{"compound": "AgCu₂NbSe₄", "space_group": "P4̄2m", "system": "(001) slab", "method": "DFT-r2SCAN", "remark": "may be polar", "surface energy σ [J/m2]": 0.55}
{"compound": "Heusler Pd₂MnAl", "space_group": "Fm3̄m", "system": "(110) slab", "method": "DFT-r2SCAN", "surface energy σ [J/m2]": 1.42}